Formula  System  Method  Remark  Energy referenced to the polar Pca21 film [meV per formula unit]
neodymium-doped HfO2, antipolar orthorhombic phase (Pbca), 6.25% of cation sites doped, 1.56% of oxygen sites vacant as compensation  on a (111) polar-phase template at +2% epitaxial strain, in its own energetically favored orientation, one Hf30Nd2O63 quasirandom configuration  DFT (PBEsol)  not checked against measurements  -15.6
zinc-doped Hf0.5Zr0.5O2, antipolar orthorhombic phase (Pbca), 3.12% of cation sites doped, 1.56% of oxygen sites vacant as compensation  on a (001) polar-phase template at +2% epitaxial strain, in its own energetically favored orientation, one Zr16Hf15ZnO63 quasirandom configuration  HSE06 on r²SCAN+rVV10 geometries  not checked against measurements  -10.3
monoclinic (P21/c) Hf0.5Zr0.5O2 with Sc on 12.5% of the cation sites and compensating vacancies on 3.12% of the O sites  clamped to the polar phase's (001) plane at 0% biaxial strain, in its own lowest orientation, one quasi-random Hf14Zr14Sc4O62 cell  HSE06 on r²SCAN+rVV10 geometries  not checked against measurements  -47.8
ZrO2 (Pca2₁)  on a (011) polar-phase template at -3% epitaxial strain, each phase in its own minimum-energy orientation  r²SCAN+rVV10  not checked against measurements  0.0
tetragonal (P42/nmc) HfO2 with Ce on 12.5% of the cation sites  clamped to the polar phase's (001) plane at +2% biaxial strain, in its own lowest orientation, one quasi-random Hf28Ce4O64 cell  r²SCAN+rVV10  this method missed its lab check; the tetragonal cell is distorted, and is tetragonal only on average  6.8
P21/c monoclinic phase of HfO2 with Y dopants on 6.25% of cation sites and Ta co-dopants on 6.25%  on a (001) polar-phase template at +2% epitaxial strain, in its own energetically favored orientation, one Hf28Y2Ta2O64 quasirandom configuration  DFT (r2SCAN)  not checked against measurements  -86.2
Sc-doped tetragonal (P42/nmc) HfO2 with Sc on 6.25% of cation sites and compensating vacancies on 1.56% of O sites  on a (111) polar-phase template at -3% epitaxial strain, in its own energetically favored orientation, one Hf30Sc2O63 quasirandom configuration  DFT (PBEsol)  the same calculation in r2SCAN+rVV10 missed its lab check; the tetragonal cell is distorted, and is tetragonal only on average  -35.1
polar o-Hf0.5Zr0.5O2 with 6.25% of the cations replaced by Ca and 3.12% of the O sites left vacant as compensation  on a (111) polar-phase template at +2% epitaxial strain, in its own energetically favored orientation, one Hf15Zr15Ca2O62 quasirandom configuration  DFT (PBEsol)  not checked against measurements  0.0
strontium-doped ZrO2, antipolar orthorhombic phase (Pbca), 6.25% of cation sites doped, 3.12% of oxygen sites vacant as compensation  on a (001) polar-phase template at -2% epitaxial strain, in its own energetically favored orientation, one Zr30Sr2O62 quasirandom configuration  DFT (LDA)  not checked against measurements  -51.4
polar o-HfO2 with 6.25% of the cations replaced by Gd and 1.56% of the O sites left vacant as compensation  on a (111) polar-phase template at -1% epitaxial strain, in its own energetically favored orientation, one Hf30Gd2O63 quasirandom configuration  r²SCAN+rVV10  not checked against measurements  0.0
ferroelectric Pca21-phase Hf0.5Zr0.5O2 with uncompensated V_O (1.56% of O sites)  on a (111) polar-phase template at +2% epitaxial strain, in its own energetically favored orientation, one Hf16Zr16O63 quasirandom configuration  HSE06 on r²SCAN+rVV10 geometries  not checked against measurements  0.0
barium-doped ZrO2, antipolar orthorhombic phase (Pbca), 6.25% of cation sites doped, 3.12% of oxygen sites vacant as compensation  on a (001) polar-phase template at 0% epitaxial strain, in its own energetically favored orientation, one Zr30Ba2O62 quasirandom configuration  HSE06 on r²SCAN+rVV10 geometries  not checked against measurements  -17.4
polar orthorhombic (Pca21) ZrO2 with Al on 6.25% of the cation sites and Ta on 6.25% of the cation sites  clamped to the polar phase's (001) plane at 0% biaxial strain, in its own lowest orientation, one quasi-random Zr28Al2Ta2O64 cell  DFT (LDA)  not checked against measurements  0.0
HfO2:La (6.25 cat%) in the monoclinic P21/c phase with compensating V_O on 1.56% of sites  on a (001) polar-phase template at 0% epitaxial strain, in its own energetically favored orientation, one Hf30La2O63 quasirandom configuration  DFT (LDA)  not checked against measurements  -17.3
monoclinic (P21/c) Hf0.5Zr0.5O2 with Ba on 3.12% of the cation sites and compensating vacancies on 1.56% of the O sites  clamped to the polar phase's (111) plane at +2% biaxial strain, in its own lowest orientation, one quasi-random Zr16Hf15BaO63 cell  HSE06 on r²SCAN+rVV10 geometries  not checked against measurements  -4.6
Sc-doped tetragonal (P42/nmc) ZrO2 with Sc on 12.5% of cation sites and compensating vacancies on 3.12% of O sites  on a (111) polar-phase template at 0% epitaxial strain, in its own energetically favored orientation, one Zr28Sc4O62 quasirandom configuration  r²SCAN+rVV10  this method missed its lab check; the polar phase is strongly distorted  -10.9
erbium-doped Hf0.5Zr0.5O2, antipolar orthorhombic phase (Pbca), 6.25% of cation sites doped, 1.56% of oxygen sites vacant as compensation  on a (111) polar-phase template at -2% epitaxial strain, in its own energetically favored orientation, one Hf15Zr15Er2O63 quasirandom configuration  r²SCAN+rVV10  not checked against measurements  -14.2
aluminum-doped Hf0.5Zr0.5O2, antipolar orthorhombic phase (Pbca), 6.25% of cation sites doped, 1.56% of oxygen sites vacant as compensation  on a (001) polar-phase template at +1% epitaxial strain, in its own energetically favored orientation, one Hf15Zr15Al2O63 quasirandom configuration  DFT (PBEsol)  not checked against measurements  -0.7
magnesium-doped Hf0.5Zr0.5O2, antipolar orthorhombic phase (Pbca), 3.12% of cation sites doped, 1.56% of oxygen sites vacant as compensation  on a (001) polar-phase template at +3% epitaxial strain, in its own energetically favored orientation, one Zr16Hf15MgO63 quasirandom configuration  DFT (PBEsol)  not checked against measurements  -25.6